Relaxed structures from a DFT study of these cases:
- an O vacancy with added H near the interface of amorphous Al2O3 on amorphous SiO2
- an O vacancy near the interface of amorphous Al2O3 on amorphous SiO2

They can include metastable forms and reference structures, such as a clean host or a free molecule. Learned potentials proposed many of the starting structures, and made any amorphous part.

A periodic cell (Al52HO147Si35, charge +1), relaxed in r2SCAN:
235
Lattice="11 0 0 0 11 0 0 0 24.3453" pbc="T T T"
Al 2.575 2.816 0.048
O 2.885 6.236 0.012
Al 2.476 8.2 0.044
Si 7.276 7.381 0.136
Al 5.336 0.883 0.187
Si 9.007 5.085 0.308
O 4.273 8.584 0.323
O 1.137 1.848 0.399
Al 6.027 4.706 0.393
O 4.053 2.025 0.602
Al 10.589 2.712 0.809
O 2.384 10.076 0.821
Al 0.964 0.121 0.856
O 7.699 4.263 0.913
O 6.186 6.451 0.971
O 9.431 1.499 1.095
Al 9.962 7.629 1.085
O 8.231 8.227 1.194
O 2.658 3.799 1.565
O 9.588 5.935 1.614
O 2.096 7.783 1.735
Al 3.92 9.756 1.705
O 5.168 10.971 1.731
Al 2.468 6.045 1.778
O 5.496 3.944 1.876
Al 4.125 2.964 2.299
O 10.991 3.411 2.378
O 10.773 8.421 2.351
Al 8.486 1.182 2.469
O 0.735 10.841 2.649
Al 7.161 3.947 2.713
Al 5.633 6.666 2.681
Al 1.442 9.093 2.823
O 7.49 10.77 2.761
O 1.196 5.429 2.865
O 3.935 6.2 2.866
O 6.018 8.307 2.948
Al 7.599 9.028 2.87
Al 10.354 5.032 2.983
O 7.068 2.163 3.119
Al 1.601 3.652 3.062
Al 5.89 0.657 3.261
O 3.191 9.582 3.322
O 8.798 4.098 3.432
O 4.403 1.71 3.578
O 6.549 5.456 3.631
O 9.599 1.456 3.846
O 3.276 3.794 3.916
Al 0.269 0.912 3.967
Al 10.279 8.004 3.995
O 1.535 2.14 4.115
O 8.758 8.725 4.082
O 10.063 6.286 4.273
Al 3.494 5.456 4.421
O 0.925 8.534 4.563
O 5.5 10.592 4.722
Al 9.019 2.904 4.787
Al 3.19 2.145 4.949
Al 3.832 9.968 4.922
O 2.186 6.03 5.312
Al 6.53 5.451 5.442
O 10.335 3.897 5.463
Al 9.116 5.53 5.542
O 10.999 0.174 5.601
O 2.886 0.345 5.632
O 4.793 5.48 5.619
O 7.754 4.149 5.749
Al 1.958 7.654 5.707
O 7.712 6.749 5.822
O 3.57 8.459 5.912
O 8.607 1.858 6.198
Al 9.324 0.242 6.309
O 8.019 10.037 6.284
Al 6.394 10.799 6.255
O 3.298 3.069 6.542
Al 1.441 0.133 6.686
O 6.116 1.381 6.799
Al 7.37 8.194 6.887
Al 7.163 2.76 7.004
Al 10.756 4.17 7.122
Al 4.21 4.579 7.119
O 9.9 5.737 7.106
O 5.823 9.325 7.146
H 1.359 7.427 7.202
O 5.854 4.025 7.4
Al 4.455 7.771 7.436
O 1.212 1.625 7.668
O 1.367 4.438 7.686
O 6.138 7.043 7.793
O 1.397 9.814 7.772
O 3.529 6.214 7.87
O 9.754 0.185 8.055
Al 2.356 2.983 8.187
Al 1.735 6.078 8.242
O 8.685 8.265 8.203
O 10.035 3.185 8.435
Al 9.542 6.727 8.526
Al 10.732 1.552 8.668
O 3.866 8.899 8.708
O 7.462 2.995 8.843
O 3.865 3.825 8.917
O 0.208 6.759 9.002
Al 5.566 9.697 8.956
Al 8.826 9.92 8.975
O 7.205 10.55 9.116
Al 5.749 3.637 9.175
O 8.305 5.661 9.235
Al 2.28 9.5 9.198
Al 6.712 6.61 9.528
O 4.971 0.245 9.631
Al 8.797 3.924 9.587
O 1.721 2.779 9.921
O 5.595 5.254 9.954
O 2.012 5.55 10.015
O 6.042 8.309 9.99
Al 6.645 0.826 10.3
Al 3.806 5.242 10.294
O 2.409 10.898 10.259
O 10.922 1.054 10.354
O 1.83 8.2 10.56
O 9.488 9.929 10.591
O 5.824 2.563 10.748
Al 0.584 6.808 10.73
O 8.305 1.265 10.87
O 10.135 4.21 10.9
Al 1.656 1.35 10.999
O 9.943 7.287 11.117
Al 4.09 10.927 11.127
Si 9.623 0.404 11.193
Al 1.359 4.071 11.165
O 4.091 6.817 11.37
O 7.263 6.881 11.401
O 7.785 3.948 11.606
O 3.188 4.128 11.672
Al 5.681 7.889 11.663
Si 3.005 8.018 11.712
O 4.023 9.246 11.712
O 5.894 0.088 11.849
Si 8.714 7.13 12.141
O 3.199 1.085 12.172
Si 6.424 3.2 12.15
O 0.955 5.622 12.21
O 0.963 2.533 12.325
Si 9.241 4.339 12.293
O 10.151 0.65 12.718
O 5.396 4.226 12.903
O 9.062 5.762 12.985
O 2.207 7.703 13.081
O 6.807 2.051 13.228
Si 3.786 4.135 13.196
O 8.575 8.362 13.175
Si 10.742 2.039 13.344
O 5.945 8.36 13.285
Si 6.263 0.516 13.384
O 9.682 3.252 13.375
Si 1.687 6.232 13.572
Si 3.436 1.221 13.8
O 3.002 5.344 13.949
Si 7.272 8.839 14.035
O 3.455 2.817 14.073
O 7.283 10.491 14.087
O 4.853 0.56 14.184
O 2.285 0.394 14.547
O 0.594 6.356 14.716
O 0.156 1.772 14.864
O 7.366 8.167 15.483
Si 1.11 0.705 15.63
O 0.315 10.389 16.067
Si 10.956 6.549 16.199
O 10.389 8.047 16.411
O 9.739 5.513 16.46
O 1.786 1.345 16.912
Si 6.944 8.009 17.028
O 1.15 6.281 17.232
O 5.459 7.371 17.16
Si 10.739 9.403 17.221
O 7.041 9.54 17.617
O 8.189 1.288 17.714
O 1.73 3.759 17.689
O 7.84 6.847 17.714
Si 8.837 5.581 17.824
O 3.236 8.361 17.854
O 8.156 4.096 18.008
O 9.492 10.066 17.985
O 3.467 5.727 18.146
Si 1.874 2.255 18.224
Si 1.912 5.269 18.22
Si 4.263 7.152 18.205
Si 8.034 10.703 18.224
O 0.769 9.059 18.401
Si 8.025 2.62 18.698
O 3.317 2.048 18.929
O 9.808 6.007 19.043
Si 2.266 9.036 18.955
O 2.709 10.542 19.231
O 0.764 1.75 19.314
O 6.554 2.369 19.359
O 1.219 5.275 19.69
O 7.467 10.91 19.742
O 4.772 7.266 19.754
O 9.098 2.564 19.932
Si 3.391 0.796 19.963
O 4.906 0.426 20.245
Si 6.395 1.023 20.274
Si 10.782 5.741 20.306
O 2.411 8.142 20.297
Si 0.834 1.341 20.905
Si 3.724 7.483 20.984
O 2.432 1.171 21.245
O 9.937 4.718 21.225
O 0.1 6.948 21.282
O 0.041 0.013 21.355
Si 9.64 3.158 21.353
O 0.076 2.5 21.736
O 6.621 1.394 21.797
O 3.369 6.111 21.752
O 4.405 8.502 22.029
O 9.931 8.93 22.291
O 8.559 2.88 22.533
Si 0.128 7.862 22.596
Si 10.153 10.487 22.634
O 8.744 0.263 22.765
Si 7.748 1.52 22.936
O 1.616 8.409 22.916
O 2.578 3.914 23.087
Si 3.456 5.256 23.119
Si 5.12 9.088 23.322
O 5.104 10.663 23.344
O 5.001 4.845 23.412
O 6.586 8.387 23.466
O 8.202 6.232 23.767
O 10.719 7.147 23.991
O 10.882 10.483 24.06
O 10.16 4.112 24.195
O 6.885 1.635 24.301

A periodic cell (Al52HO147Si35, charge +1), relaxed in r2SCAN:
235
Lattice="11 0 0 0 11 0 0 0 24.3453" pbc="T T T"
Al 2.596 2.793 0.043
O 2.897 6.224 0.011
Al 2.507 8.226 0.04
Si 7.328 7.354 0.118
Al 5.353 0.852 0.17
Si 9.047 5.056 0.308
O 4.321 8.539 0.319
O 1.165 1.817 0.412
Al 6.057 4.669 0.364
O 4.079 2.004 0.587
Al 10.622 2.684 0.824
O 2.482 10.086 0.757
Al 1.038 0.078 0.857
O 7.731 4.231 0.892
O 6.225 6.416 0.93
O 9.446 1.487 1.096
Al 10.002 7.597 1.132
O 8.269 8.194 1.195
O 2.677 3.771 1.56
O 9.607 5.898 1.63
O 2.106 7.798 1.728
Al 3.96 9.707 1.717
O 5.197 10.94 1.715
Al 2.47 6.055 1.772
O 5.527 3.916 1.855
Al 4.15 2.944 2.284
O 0.012 3.384 2.401
O 10.789 8.349 2.438
Al 8.511 1.147 2.466
Al 5.639 6.651 2.617
O 0.785 10.784 2.647
Al 7.19 3.908 2.68
O 3.952 6.182 2.843
O 7.528 10.729 2.762
O 1.204 5.418 2.86
O 6.017 8.292 2.881
Al 1.451 9.016 2.93
Al 7.616 8.984 2.863
Al 10.358 5.002 3.009
O 7.091 2.126 3.106
Al 1.634 3.644 3.056
Al 5.91 0.619 3.238
O 3.213 9.525 3.333
O 8.808 4.051 3.438
O 4.438 1.689 3.561
O 6.574 5.454 3.573
Al 0.3 0.894 3.935
O 9.617 1.421 3.851
O 3.314 3.786 3.906
O 1.57 2.119 4.099
Al 10.284 7.945 4.084
O 8.732 8.628 4.102
O 10.041 6.218 4.34
Al 3.514 5.46 4.417
O 0.932 8.489 4.658
O 5.537 10.502 4.661
Al 8.993 2.853 4.794
Al 3.228 2.117 4.924
Al 3.866 9.883 4.937
Al 6.532 5.421 5.346
O 2.23 6.047 5.309
O 0.035 0.165 5.572
O 2.941 0.313 5.599
O 10.263 3.843 5.554
O 4.82 5.445 5.638
Al 9.101 5.457 5.617
O 7.677 4.079 5.724
O 7.636 6.69 5.926
Al 1.904 7.609 5.961
O 3.628 8.417 5.988
O 8.563 1.79 6.201
Al 6.469 10.733 6.152
Al 9.38 0.217 6.302
O 8.097 9.988 6.318
O 3.294 3.057 6.514
Al 1.489 0.118 6.626
O 6.045 1.304 6.657
Al 7.074 2.668 6.97
Al 7.371 8.137 6.997
Al 4.223 4.525 7.111
O 5.882 9.304 7.126
Al 10.674 4.104 7.226
O 9.776 5.64 7.216
O 5.847 3.962 7.481
Al 4.428 7.729 7.544
O 1.236 1.595 7.622
O 1.307 4.423 7.697
O 1.455 9.818 7.723
O 9.851 0.118 8.043
Al 2.306 2.978 8.137
O 3.671 6.086 8.076
Al 1.661 6.184 8.078
O 6.157 7.12 8.105
O 8.654 8.201 8.311
O 9.97 3.016 8.489
Al 10.832 1.463 8.695
Al 9.479 6.612 8.678
O 3.972 8.956 8.784
Al 5.565 9.939 8.816
O 7.262 2.669 8.891
O 3.795 3.714 8.913
O 0.163 6.792 8.946
Al 8.834 9.927 8.91
O 7.256 10.705 8.975
Al 5.595 3.492 9.214
Al 2.311 9.497 9.151
O 8.296 5.353 9.3
O 5.011 0.476 9.519
Al 6.763 6.215 9.531
Al 8.728 3.508 9.743
O 1.62 2.75 9.881
O 5.524 5.1 10.016
O 1.914 5.562 9.975
Al 6.743 1.078 10.086
Al 3.71 5.286 10.092
O 2.502 10.922 10.175
O 6.092 8.94 10.263
O 0.017 0.864 10.366
O 1.781 8.258 10.528
H 6.959 9.287 10.518
Al 0.577 6.8 10.643
O 9.225 10.014 10.635
O 8.499 1.551 10.666
O 5.773 2.589 10.844
O 10.147 4.112 10.934
O 9.834 7.24 10.928
Al 1.712 1.333 10.981
Al 4.183 10.989 11.04
Al 1.292 4.076 11.11
Si 9.622 0.471 11.168
O 4.072 6.927 11.206
O 7.157 6.959 11.188
O 7.779 3.919 11.636
O 3.142 4.173 11.606
O 5.999 0.172 11.734
Al 5.557 7.948 11.654
Si 2.96 8.092 11.667
O 3.981 9.323 11.749
Si 8.629 7.139 11.994
O 3.231 1.109 12.102
Si 6.39 3.235 12.213
O 0.875 5.659 12.174
O 0.953 2.497 12.314
Si 9.249 4.349 12.297
O 10.016 0.737 12.718
O 5.363 4.27 12.934
O 8.961 5.808 12.879
O 2.198 7.708 13.032
O 8.491 8.367 13.022
Si 3.735 4.158 13.129
Si 6.279 0.529 13.305
O 6.832 2.07 13.254
O 5.908 8.27 13.286
Si 10.729 2.071 13.352
O 9.727 3.343 13.441
Si 1.641 6.249 13.521
Si 3.438 1.233 13.733
O 2.944 5.351 13.9
O 3.435 2.827 14.007
Si 7.24 8.811 13.986
O 7.248 10.458 14.019
O 4.855 0.555 14.08
O 2.292 0.404 14.487
O 0.559 6.391 14.674
O 0.147 1.74 14.857
O 7.403 8.145 15.429
Si 1.139 0.694 15.603
O 0.377 10.362 16.051
Si 10.967 6.55 16.181
O 10.4 8.043 16.414
O 9.76 5.506 16.45
O 1.822 1.347 16.875
Si 6.976 8.006 16.985
O 5.486 7.382 17.137
O 1.185 6.263 17.179
Si 10.777 9.398 17.215
O 7.091 9.544 17.549
O 8.213 1.295 17.683
O 1.746 3.746 17.685
O 7.864 6.847 17.681
Si 8.862 5.583 17.817
O 3.261 8.349 17.845
O 8.183 4.1 18.009
O 9.536 10.087 17.962
O 3.494 5.717 18.11
Si 1.9 2.237 18.205
Si 1.937 5.264 18.191
Si 4.292 7.142 18.186
Si 8.068 10.707 18.186
O 0.797 9.04 18.399
Si 8.05 2.616 18.683
O 3.346 2.033 18.904
O 9.829 6.029 19.033
Si 2.296 9.021 18.952
O 2.737 10.53 19.218
O 0.794 1.713 19.292
O 6.581 2.359 19.343
O 1.241 5.298 19.659
O 4.794 7.237 19.737
O 7.489 10.893 19.698
Si 3.421 0.785 19.945
O 9.125 2.539 19.913
O 4.936 0.416 20.225
Si 6.427 1.006 20.251
Si 10.804 5.741 20.295
O 2.444 8.13 20.293
Si 0.865 1.322 20.891
Si 3.753 7.457 20.978
O 2.465 1.165 21.226
O 9.956 4.699 21.188
Si 9.667 3.14 21.333
O 0.121 6.92 21.307
O 0.083 10.997 21.369
O 0.109 2.492 21.706
O 3.385 6.088 21.745
O 6.671 1.36 21.773
O 4.45 8.464 22.022
O 9.964 8.915 22.301
O 8.591 2.863 22.517
Si 0.156 7.845 22.616
Si 10.195 10.469 22.65
O 8.789 0.252 22.776
Si 7.781 1.501 22.927
O 1.647 8.395 22.907
O 2.585 3.899 23.088
Si 3.465 5.24 23.12
Si 5.163 9.052 23.319
O 5.15 10.628 23.327
O 5.011 4.818 23.4
O 6.638 8.362 23.452
O 8.26 6.205 23.757
O 10.759 7.151 24.026
O 10.924 10.457 24.077
O 10.204 4.084 24.202
O 6.899 1.62 24.278

A periodic cell (Al52HO147Si35, charge +1), relaxed in r2SCAN:
235
Lattice="11 0 0 0 11 0 0 0 24.3453" pbc="T T T"
O 2.862 6.262 0.034
Al 2.47 8.247 0.044
Al 2.577 2.806 0.054
Al 5.345 0.882 0.19
Si 7.278 7.354 0.178
Si 8.998 5.059 0.324
O 1.134 1.838 0.392
Al 6.024 4.707 0.407
O 4.277 8.579 0.363
O 4.061 2.021 0.604
O 2.425 10.131 0.742
Al 0.971 0.109 0.839
Al 10.596 2.702 0.82
O 7.69 4.242 0.925
O 6.207 6.434 1.04
O 9.449 1.48 1.112
Al 9.997 7.601 1.12
O 8.251 8.203 1.237
O 2.647 3.779 1.571
O 9.587 5.916 1.622
O 2.04 7.84 1.732
Al 3.888 9.795 1.7
O 5.186 10.957 1.738
Al 2.446 6.106 1.795
O 5.487 3.944 1.879
Al 4.112 2.979 2.306
O 10.992 3.397 2.394
O 10.727 8.402 2.437
Al 8.491 1.172 2.475
O 0.749 10.809 2.634
Al 7.132 3.917 2.74
O 1.165 5.446 2.844
Al 5.63 6.6 2.765
Al 7.59 9.005 2.805
O 7.52 10.735 2.766
O 3.904 6.231 2.884
Al 1.433 9.076 2.925
Al 10.339 5.013 2.999
O 6.089 8.221 3.048
O 7.061 2.127 3.107
Al 1.607 3.67 3.063
Al 5.882 0.654 3.264
O 3.192 9.578 3.327
O 8.786 4.073 3.408
O 4.412 1.729 3.571
O 6.467 5.345 3.739
Al 0.298 0.922 3.927
O 9.606 1.44 3.86
O 3.266 3.835 3.93
O 1.566 2.132 4.074
Al 10.338 7.967 4.081
O 8.767 8.762 4.141
O 9.948 6.295 4.255
Al 3.407 5.519 4.453
O 0.913 8.558 4.662
O 5.507 10.578 4.702
Al 9.079 2.924 4.776
Al 3.202 2.137 4.929
H 8.497 9.429 4.916
Al 3.853 9.909 4.947
O 2.077 6.12 5.274
O 10.391 3.946 5.399
Al 9.041 5.511 5.535
O 0.073 0.208 5.563
O 2.933 0.337 5.612
Al 6.417 5.297 5.593
O 7.79 4.112 5.723
O 4.673 5.551 5.689
O 7.6 6.668 5.867
O 8.164 10.26 5.934
Al 1.855 7.664 6.009
O 3.604 8.422 5.952
Al 6.488 10.812 6.177
Al 9.446 0.377 6.292
O 8.758 1.972 6.262
O 3.29 3.033 6.516
Al 1.494 0.147 6.658
O 6.218 1.401 6.718
Al 7.248 2.77 6.985
Al 7.199 7.959 7.021
Al 10.775 4.185 7.091
Al 4.176 4.513 7.131
O 9.838 5.71 7.086
O 6.033 9.344 7.11
O 5.893 4.09 7.281
Al 4.288 7.612 7.497
O 1.206 1.621 7.639
O 1.383 4.444 7.665
O 1.428 9.803 7.699
O 6.005 6.984 7.89
O 9.784 0.183 8.034
O 3.592 6.035 8.117
O 8.638 8.268 8.111
Al 2.335 2.966 8.169
Al 1.669 6.177 8.172
O 10.053 3.207 8.434
Al 9.497 6.726 8.484
Al 10.749 1.571 8.675
O 3.918 8.893 8.682
O 7.469 3.036 8.796
O 3.909 3.684 8.869
Al 5.616 9.672 8.903
Al 8.848 9.911 8.941
O 0.119 6.769 9.008
Al 5.756 3.605 9.145
Al 2.285 9.445 9.137
O 7.244 10.564 9.069
O 8.272 5.685 9.239
O 5.004 0.209 9.592
Al 8.804 3.943 9.588
Al 6.681 6.566 9.633
O 1.699 2.755 9.889
O 5.587 5.186 9.953
O 1.921 5.53 9.995
O 6.103 8.327 10.004
Al 3.76 5.277 10.126
O 2.422 10.866 10.194
Al 6.662 0.79 10.289
O 10.935 1.018 10.338
O 1.812 8.183 10.517
O 9.502 9.895 10.555
O 5.858 2.517 10.702
Al 0.546 6.77 10.719
O 8.325 1.237 10.842
O 10.143 4.218 10.891
Al 1.67 1.32 10.966
Al 1.358 4.069 11.131
Al 4.093 10.894 11.069
Si 9.637 0.367 11.171
O 9.927 7.267 11.183
O 4.084 6.817 11.283
O 7.218 6.846 11.453
O 7.806 3.923 11.552
O 3.193 4.136 11.588
Al 5.647 7.933 11.669
Si 2.989 7.995 11.659
O 4.024 9.22 11.679
O 5.904 0.053 11.825
O 3.2 1.047 12.124
Si 6.437 3.18 12.1
O 0.938 5.59 12.222
Si 8.686 7.096 12.18
O 0.969 2.501 12.296
Si 9.247 4.317 12.284
O 10.16 0.609 12.698
O 5.41 4.205 12.842
O 9.024 5.716 13.012
O 2.209 7.684 13.038
Si 3.796 4.134 13.106
O 6.821 2.034 13.182
O 8.544 8.336 13.203
Si 10.752 2.005 13.314
O 9.679 3.209 13.344
O 5.912 8.373 13.301
Si 6.266 0.506 13.356
Si 1.703 6.213 13.549
Si 3.437 1.219 13.75
O 3.035 5.34 13.892
O 3.453 2.817 13.987
Si 7.244 8.836 14.049
O 4.854 0.566 14.148
O 7.277 10.489 14.084
O 2.296 0.398 14.521
O 0.644 6.348 14.728
O 0.155 1.749 14.841
O 7.336 8.172 15.499
Si 1.125 0.7 15.609
O 0.345 10.38 16.063
Si 10.988 6.544 16.201
O 10.413 8.04 16.408
O 9.769 5.508 16.463
O 1.796 1.353 16.889
Si 6.948 8.001 17.048
O 5.472 7.349 17.201
Si 10.758 9.399 17.215
O 1.167 6.282 17.255
O 7.048 9.529 17.643
O 8.197 1.283 17.713
O 1.717 3.753 17.701
O 7.865 6.843 17.711
Si 8.859 5.575 17.82
O 3.239 8.333 17.871
O 8.174 4.092 18.002
O 9.504 10.063 17.97
Si 1.875 2.243 18.214
Si 1.918 5.258 18.237
O 3.478 5.703 18.176
Si 4.269 7.13 18.234
Si 8.048 10.698 18.228
O 0.777 9.06 18.408
Si 8.038 2.618 18.692
O 3.32 2.047 18.921
Si 2.274 9.032 18.959
O 9.819 5.996 19.051
O 2.731 10.539 19.209
O 0.77 1.717 19.305
O 6.569 2.372 19.36
O 1.228 5.265 19.71
O 7.488 10.915 19.749
O 4.768 7.256 19.786
Si 3.402 0.793 19.949
O 9.111 2.56 19.928
O 4.918 0.428 20.235
Si 6.407 1.024 20.271
Si 10.788 5.731 20.316
O 2.416 8.165 20.319
Si 0.843 1.327 20.899
Si 3.717 7.485 21.009
O 2.442 1.157 21.235
O 9.939 4.712 21.236
Si 9.651 3.15 21.35
O 0.104 6.936 21.297
O 0.049 0.006 21.375
O 0.093 2.497 21.722
O 6.621 1.393 21.799
O 3.338 6.118 21.774
O 4.414 8.479 22.071
O 9.925 8.919 22.288
O 8.574 2.863 22.532
Si 0.127 7.86 22.601
Si 10.15 10.473 22.641
O 8.741 0.249 22.771
Si 7.752 1.511 22.934
O 1.61 8.421 22.915
O 2.579 3.924 23.112
Si 3.439 5.276 23.146
O 4.992 4.891 23.437
Si 5.127 9.075 23.36
O 5.125 10.649 23.36
O 6.595 8.377 23.526
O 8.198 6.218 23.792
O 10.725 7.157 24.008
O 10.864 10.452 24.078
O 10.156 4.097 24.206
O 6.897 1.627 24.305

A periodic cell (Al52O147Si35), relaxed in r2SCAN:
234
Lattice="11 0 0 0 11 0 0 0 24.3453" pbc="T T T"
O 2.862 6.264 0.046
Al 2.586 2.799 0.064
Al 2.478 8.269 0.056
Al 5.35 0.871 0.206
Si 7.281 7.38 0.227
Si 8.988 5.07 0.348
O 1.13 1.839 0.382
O 4.286 8.583 0.364
Al 6.021 4.74 0.451
O 4.077 2.022 0.598
O 2.443 10.144 0.723
Al 0.98 0.108 0.847
Al 10.59 2.708 0.817
O 7.684 4.251 0.953
O 9.433 1.488 1.085
O 6.206 6.457 1.085
Al 9.973 7.621 1.156
O 8.246 8.225 1.271
O 2.654 3.751 1.58
O 9.592 5.92 1.635
O 2.093 7.864 1.748
Al 3.888 9.787 1.716
O 5.177 10.959 1.748
Al 2.467 6.129 1.814
O 5.485 3.955 1.909
Al 4.12 2.973 2.322
O 10.993 3.409 2.382
O 10.78 8.384 2.439
Al 8.479 1.167 2.457
O 0.76 10.807 2.633
Al 7.133 3.933 2.781
O 1.191 5.44 2.833
Al 5.653 6.623 2.823
O 7.499 10.748 2.787
O 3.923 6.229 2.897
Al 10.357 5.02 3.005
Al 7.625 9.012 2.972
Al 1.431 9.064 2.954
O 7.062 2.139 3.112
Al 1.608 3.661 3.065
O 6.078 8.25 3.1
Al 5.888 0.648 3.28
O 3.187 9.598 3.338
O 8.794 4.089 3.441
O 4.41 1.722 3.582
O 9.615 1.444 3.809
O 6.484 5.354 3.782
Al 0.284 0.901 3.937
O 3.265 3.824 3.936
O 1.558 2.118 4.076
Al 10.303 7.989 4.093
O 8.792 8.733 4.181
O 10.032 6.271 4.27
Al 3.424 5.507 4.456
O 0.923 8.546 4.669
O 5.487 10.607 4.738
Al 9.08 2.889 4.777
Al 3.192 2.135 4.938
Al 3.833 9.92 4.961
O 2.087 6.083 5.283
O 10.425 3.849 5.403
Al 9.04 5.533 5.504
O 0.004 0.175 5.566
O 2.895 0.338 5.623
Al 6.446 5.345 5.677
O 4.687 5.574 5.682
O 7.821 4.115 5.766
O 7.652 6.706 5.857
O 3.568 8.428 5.946
Al 1.847 7.637 5.994
O 8.631 1.832 6.163
Al 9.332 0.216 6.27
O 7.996 10.062 6.266
Al 6.382 10.835 6.27
O 3.302 3.049 6.519
Al 1.44 0.14 6.655
O 6.12 1.433 6.798
Al 7.318 8.209 6.857
Al 7.226 2.761 6.969
O 9.886 5.714 7.035
Al 10.814 4.193 7.057
Al 4.172 4.562 7.125
O 5.816 9.364 7.138
O 5.9 4.141 7.274
Al 4.388 7.713 7.465
O 1.2 1.635 7.625
O 1.407 4.46 7.675
O 1.37 9.829 7.735
O 6.112 7.075 7.793
O 9.747 0.187 8.018
O 3.631 6.112 8.103
O 8.658 8.281 8.147
Al 2.35 2.975 8.158
Al 1.676 6.207 8.159
O 10.044 3.21 8.373
Al 9.508 6.735 8.413
Al 10.715 1.567 8.614
O 3.865 8.891 8.722
O 7.471 3.051 8.781
O 3.922 3.738 8.86
Al 5.555 9.687 8.932
Al 8.812 9.924 8.931
O 0.106 6.743 9.015
Al 5.771 3.651 9.133
O 7.196 10.56 9.09
O 8.296 5.697 9.191
Al 2.242 9.446 9.151
Al 8.823 3.972 9.524
Al 6.716 6.629 9.517
O 4.958 0.236 9.607
O 1.738 2.769 9.885
O 5.617 5.252 9.911
O 1.948 5.554 9.988
O 6.058 8.325 9.99
Al 3.789 5.335 10.08
O 2.377 10.864 10.219
Al 6.625 0.808 10.286
O 10.902 1.074 10.302
O 1.8 8.184 10.535
O 9.485 9.929 10.543
O 5.845 2.551 10.697
Al 0.552 6.774 10.712
O 8.288 1.256 10.842
Al 1.642 1.335 10.945
O 10.115 4.234 10.857
Si 9.615 0.404 11.143
Al 1.415 4.087 11.112
Al 4.054 10.9 11.079
O 9.983 7.322 11.233
O 4.085 6.83 11.295
O 7.268 6.887 11.402
O 7.782 3.948 11.567
O 3.223 4.16 11.58
Al 5.667 7.884 11.648
Si 2.986 8.007 11.668
O 3.999 9.242 11.706
O 5.879 0.069 11.826
O 3.186 1.071 12.122
Si 6.432 3.193 12.102
O 0.948 5.575 12.214
Si 8.711 7.125 12.171
O 0.97 2.521 12.28
Si 9.234 4.338 12.255
O 10.156 0.639 12.669
O 5.416 4.22 12.862
O 9.03 5.735 12.997
O 2.204 7.682 13.047
Si 3.801 4.149 13.102
O 6.806 2.041 13.185
O 8.544 8.347 13.216
Si 10.746 2.031 13.288
O 9.681 3.237 13.324
O 5.91 8.343 13.282
Si 6.246 0.515 13.352
Si 1.7 6.21 13.54
Si 3.426 1.236 13.742
O 3.034 5.345 13.9
O 3.446 2.833 13.987
Si 7.228 8.834 14.036
O 7.245 10.486 14.083
O 4.837 0.58 14.153
O 2.286 0.412 14.516
O 0.64 6.339 14.725
O 0.14 1.761 14.82
O 7.311 8.176 15.494
Si 1.107 0.715 15.591
O 0.336 10.391 16.054
Si 10.992 6.548 16.194
O 10.418 8.045 16.403
O 9.775 5.513 16.474
O 1.77 1.366 16.878
Si 6.942 8.007 17.044
O 5.469 7.353 17.215
Si 10.759 9.407 17.207
O 1.17 6.294 17.253
O 7.048 9.536 17.64
O 8.2 1.291 17.711
O 1.727 3.765 17.692
O 7.863 6.851 17.705
Si 8.866 5.591 17.829
O 3.242 8.344 17.88
O 8.189 4.103 18.021
O 9.503 10.067 17.963
Si 1.876 2.253 18.201
Si 1.914 5.267 18.239
O 3.473 5.714 18.19
Si 4.266 7.14 18.249
Si 8.049 10.705 18.223
O 0.78 9.072 18.401
Si 8.047 2.622 18.698
O 3.327 2.044 18.892
Si 2.272 9.037 18.968
O 9.821 6.038 19.056
O 2.727 10.543 19.225
O 0.779 1.739 19.301
O 6.577 2.38 19.362
O 1.212 5.262 19.705
O 7.49 10.92 19.743
O 4.766 7.263 19.798
Si 3.408 0.805 19.942
O 9.12 2.544 19.93
O 4.924 0.44 20.223
Si 6.415 1.031 20.275
Si 10.78 5.737 20.325
O 2.413 8.161 20.323
Si 0.856 1.357 20.899
Si 3.716 7.49 21.028
O 2.457 1.192 21.225
O 9.901 4.716 21.212
O 0.118 6.909 21.334
O 0.065 0.037 21.37
Si 9.649 3.15 21.352
O 0.108 2.532 21.714
O 6.63 1.392 21.801
O 3.348 6.119 21.787
O 4.42 8.491 22.073
O 9.957 8.934 22.248
O 8.579 2.851 22.531
Si 0.132 7.865 22.621
Si 10.168 10.481 22.632
O 8.751 0.242 22.753
Si 7.76 1.499 22.943
O 1.624 8.41 22.917
O 2.596 3.922 23.121
Si 3.448 5.28 23.168
Si 5.139 9.076 23.37
O 5.141 10.651 23.356
O 5.003 4.909 23.464
O 6.599 8.371 23.535
O 8.184 6.23 23.824
O 10.705 7.203 24.031
O 10.883 10.459 24.064
O 10.137 4.105 24.204
O 6.907 1.607 24.309
